Computed values

r2SCAN + spin-orbit coupling gives electrons in KLi6BiO6 [R-3m] a Seebeck coefficient at 300 K (doping 1e+18 per cm³) of -417 μV/K, a Seebeck coefficient at 300 K (doping 1e+19 per cm³) of -225 μV/K, a Seebeck coefficient at 300 K (doping 1e+20 per cm³) of -76 μV/K and a Seebeck coefficient at 300 K (doping 1e+21 per cm³) of -18 μV/K.
r2SCAN + spin-orbit coupling predicts that holes in K₂TiS₃ [C2/c, #15] has a Seebeck coefficient at 300 K (doping 1e+18 per cm³) of 597 μV/K, a Seebeck coefficient at 300 K (doping 1e+19 per cm³) of 400 μV/K, a Seebeck coefficient at 300 K (doping 1e+20 per cm³) of 206 μV/K and a Seebeck coefficient at 300 K (doping 1e+21 per cm³) of 56 μV/K.
HSE06 + spin-orbit coupling gives negative charge carriers (e⁻) in Ag₂AlBSe₄ [I4̄, #82] a Seebeck coefficient at 300 K (doping 1e+18 per cm³) of -262 μV/K, a Seebeck coefficient at 300 K (doping 1e+19 per cm³) of -99 μV/K and a Seebeck coefficient at 300 K (doping 1e+20 per cm³) of -26 μV/K.
HSE06 hybrid DFT predicts that electrons in DyCuSn [P63mc] has a Seebeck coefficient at 300 K (doping 1e+18 per cm³) of -10 μV/K, a Seebeck coefficient at 300 K (doping 1e+19 per cm³) of -10 μV/K, a Seebeck coefficient at 300 K (doping 1e+20 per cm³) of -11 μV/K and a Seebeck coefficient at 300 K (doping 1e+21 per cm³) of -11 μV/K.
r2SCAN + spin-orbit coupling predicts that holes in RbClO₄ [Pnma, #62] (remark: The holes are so heavy that they may hop rather than move in bands, which the calculation assumes) has a Seebeck coefficient at 300 K (doping 1e+18 per cm³) of 833 μV/K, a Seebeck coefficient at 300 K (doping 1e+19 per cm³) of 634 μV/K, a Seebeck coefficient at 300 K (doping 1e+20 per cm³) of 436 μV/K and a Seebeck coefficient at 300 K (doping 1e+21 per cm³) of 241 μV/K.
HSE06 + spin-orbit coupling gives negative charge carriers (e⁻) in HfZr₂N₄ [Cmcm, #63] a Seebeck coefficient at 300 K (doping 1e+18 per cm³) of -452 μV/K, a Seebeck coefficient at 300 K (doping 1e+19 per cm³) of -259 μV/K, a Seebeck coefficient at 300 K (doping 1e+20 per cm³) of -98 μV/K and a Seebeck coefficient at 300 K (doping 1e+21 per cm³) of -22 μV/K.
r2SCAN + spin-orbit coupling gives holes in Cu2ZnSiSe4 [I-42m] (remark: The undoped crystal's own electrons and holes change the coefficient by 10 μV/K or more up to 10¹⁸ per cm³ at 900 K, and the second set's often at heavier doping and lower temperature too. Those values hang on the gap, and on giving electrons and holes the same relaxation time. r2SCAN usually makes a gap too narrow. HSE06 gives these bands a gap of 1.50 eV) a Seebeck coefficient at 300 K (doping 1e+18 per cm³) of 511 μV/K, a Seebeck coefficient at 300 K (doping 1e+19 per cm³) of 321 μV/K, a Seebeck coefficient at 300 K (doping 1e+20 per cm³) of 160 μV/K and a Seebeck coefficient at 300 K (doping 1e+21 per cm³) of 71 μV/K.
HSE06 + spin-orbit coupling gives negative charge carriers (e⁻) in BeTe [F4̄3m, #216] a Seebeck coefficient at 300 K (doping 1e+18 per cm³) of -492 μV/K, a Seebeck coefficient at 300 K (doping 1e+19 per cm³) of -296 μV/K, a Seebeck coefficient at 300 K (doping 1e+20 per cm³) of -122 μV/K and a Seebeck coefficient at 300 K (doping 1e+21 per cm³) of -34 μV/K.
HSE06 + spin-orbit coupling gives negative charge carriers (e⁻) in La₄O₄Se₃ [Amm2, #38] a Seebeck coefficient at 300 K (doping 1e+18 per cm³) of -461 μV/K, a Seebeck coefficient at 300 K (doping 1e+19 per cm³) of -269 μV/K, a Seebeck coefficient at 300 K (doping 1e+20 per cm³) of -119 μV/K and a Seebeck coefficient at 300 K (doping 1e+21 per cm³) of -40 μV/K.
HSE06 + spin-orbit coupling gives holes in PbFCl-type CaHCl [P4/nmm, #129] a Seebeck coefficient at 300 K (doping 1e+18 per cm³) of 722 μV/K, a Seebeck coefficient at 300 K (doping 1e+19 per cm³) of 523 μV/K, a Seebeck coefficient at 300 K (doping 1e+20 per cm³) of 324 μV/K and a Seebeck coefficient at 300 K (doping 1e+21 per cm³) of 122 μV/K.
r2SCAN + spin-orbit coupling predicts that negative charge carriers (e⁻) in Cd₄SeS₃ [R3m, #160] has a Seebeck coefficient at 300 K (doping 1e+18 per cm³) of -246 μV/K, a Seebeck coefficient at 300 K (doping 1e+19 per cm³) of -90 μV/K and a Seebeck coefficient at 300 K (doping 1e+20 per cm³) of -24 μV/K.
r2SCAN + spin-orbit coupling gives holes in Rb₂Bi₂(SeO₃)₃F₂ [Cm, #8] a Seebeck coefficient at 300 K (doping 1e+18 per cm³) of 662 μV/K, a Seebeck coefficient at 300 K (doping 1e+19 per cm³) of 464 μV/K, a Seebeck coefficient at 300 K (doping 1e+20 per cm³) of 267 μV/K and a Seebeck coefficient at 300 K (doping 1e+21 per cm³) of 81 μV/K.
r2SCAN + spin-orbit coupling gives holes in Cs₂Li₂GeO₄ [P1̄, #2] (remark: The holes are so heavy that they may hop rather than move in bands, which the calculation assumes) a Seebeck coefficient at 300 K (doping 1e+18 per cm³) of 707 μV/K, a Seebeck coefficient at 300 K (doping 1e+19 per cm³) of 509 μV/K, a Seebeck coefficient at 300 K (doping 1e+20 per cm³) of 312 μV/K and a Seebeck coefficient at 300 K (doping 1e+21 per cm³) of 126 μV/K.
r2SCAN + spin-orbit coupling predicts that holes in Ba₂ZnBiAs [P2₁/m, #11] (remark: The undoped crystal's own electrons and holes change the coefficient by 10 μV/K or more up to 10¹⁸ per cm³ at 600 K and up to 10¹⁹ at 900 K, and the second set's often at heavier doping and lower temperature too. Those values hang on the gap, and on giving electrons and holes the same relaxation time. r2SCAN usually makes a gap too narrow. HSE06 gives these bands a gap of 0.57 eV) has a Seebeck coefficient at 300 K (doping 1e+18 per cm³) of 324 μV/K, a Seebeck coefficient at 300 K (doping 1e+19 per cm³) of 150 μV/K and a Seebeck coefficient at 300 K (doping 1e+20 per cm³) of 55 μV/K.
HSE06 + spin-orbit coupling predicts that negative charge carriers (e⁻) in Ca₃WO₆ [C2/m, #12] has a Seebeck coefficient at 300 K (doping 1e+18 per cm³) of -620 μV/K, a Seebeck coefficient at 300 K (doping 1e+19 per cm³) of -422 μV/K, a Seebeck coefficient at 300 K (doping 1e+20 per cm³) of -232 μV/K and a Seebeck coefficient at 300 K (doping 1e+21 per cm³) of -76 μV/K.
HSE06 + spin-orbit coupling gives holes in InAlO₃ [R3̄, #148] a Seebeck coefficient at 300 K (doping 1e+18 per cm³) of 750 μV/K, a Seebeck coefficient at 300 K (doping 1e+19 per cm³) of 552 μV/K, a Seebeck coefficient at 300 K (doping 1e+20 per cm³) of 354 μV/K and a Seebeck coefficient at 300 K (doping 1e+21 per cm³) of 166 μV/K.
r2SCAN + spin-orbit coupling gives holes in RbLiBr₂ [Cmcm, #63] a Seebeck coefficient at 300 K (doping 1e+18 per cm³) of 669 μV/K, a Seebeck coefficient at 300 K (doping 1e+19 per cm³) of 471 μV/K, a Seebeck coefficient at 300 K (doping 1e+20 per cm³) of 278 μV/K and a Seebeck coefficient at 300 K (doping 1e+21 per cm³) of 100 μV/K.
r2SCAN + spin-orbit coupling gives holes in AuSiP [R3m, #160] (remark: The undoped crystal's own electrons and holes change the coefficient by 10 μV/K or more up to 10¹⁹ per cm³ at 900 K, and the second set's often at heavier doping and lower temperature too. Those values hang on the gap, and on giving electrons and holes the same relaxation time. r2SCAN usually makes a gap too narrow. HSE06 gives these bands a gap of 1.34 eV) a Seebeck coefficient at 300 K (doping 1e+18 per cm³) of 726 μV/K, a Seebeck coefficient at 300 K (doping 1e+19 per cm³) of 528 μV/K, a Seebeck coefficient at 300 K (doping 1e+20 per cm³) of 332 μV/K and a Seebeck coefficient at 300 K (doping 1e+21 per cm³) of 148 μV/K.
HSE06 + spin-orbit coupling gives holes in BaNb₂O₃(PO₄)₂ [R3̄m, #166] a Seebeck coefficient at 300 K (doping 1e+18 per cm³) of 743 μV/K, a Seebeck coefficient at 300 K (doping 1e+19 per cm³) of 544 μV/K, a Seebeck coefficient at 300 K (doping 1e+20 per cm³) of 347 μV/K and a Seebeck coefficient at 300 K (doping 1e+21 per cm³) of 152 μV/K.
r2SCAN + spin-orbit coupling predicts that electrons in Sr5Te4S [I4/mmm] has a Seebeck coefficient at 300 K (doping 1e+18 per cm³) of -468 μV/K, a Seebeck coefficient at 300 K (doping 1e+19 per cm³) of -278 μV/K, a Seebeck coefficient at 300 K (doping 1e+20 per cm³) of -113 μV/K and a Seebeck coefficient at 300 K (doping 1e+21 per cm³) of -29 μV/K.
HSE06 + spin-orbit coupling gives negative charge carriers (e⁻) in NASICON-type SrTi₄(PO₄)₆ (remark: The electrons are so heavy that they may hop rather than move in bands, which the calculation assumes) a Seebeck coefficient at 300 K (doping 1e+18 per cm³) of -798 μV/K, a Seebeck coefficient at 300 K (doping 1e+19 per cm³) of -600 μV/K, a Seebeck coefficient at 300 K (doping 1e+20 per cm³) of -401 μV/K and a Seebeck coefficient at 300 K (doping 1e+21 per cm³) of -202 μV/K.
r2SCAN + spin-orbit coupling gives negative charge carriers (e⁻) in LaTiO₂N [I2₁2₁2₁, #24] a Seebeck coefficient at 300 K (doping 1e+18 per cm³) of -587 μV/K, a Seebeck coefficient at 300 K (doping 1e+19 per cm³) of -391 μV/K, a Seebeck coefficient at 300 K (doping 1e+20 per cm³) of -216 μV/K and a Seebeck coefficient at 300 K (doping 1e+21 per cm³) of -93 μV/K.
HSE06 + spin-orbit coupling gives holes in MgPTe₃ [C2/m, #12] a Seebeck coefficient at 300 K (doping 1e+18 per cm³) of 552 μV/K, a Seebeck coefficient at 300 K (doping 1e+19 per cm³) of 357 μV/K, a Seebeck coefficient at 300 K (doping 1e+20 per cm³) of 178 μV/K and a Seebeck coefficient at 300 K (doping 1e+21 per cm³) of 48 μV/K.
r2SCAN + spin-orbit coupling predicts that negative charge carriers (e⁻) in ZnGe₂F₆ [C2/c, #15] has a Seebeck coefficient at 300 K (doping 1e+18 per cm³) of -717 μV/K, a Seebeck coefficient at 300 K (doping 1e+19 per cm³) of -519 μV/K, a Seebeck coefficient at 300 K (doping 1e+20 per cm³) of -326 μV/K and a Seebeck coefficient at 300 K (doping 1e+21 per cm³) of -148 μV/K.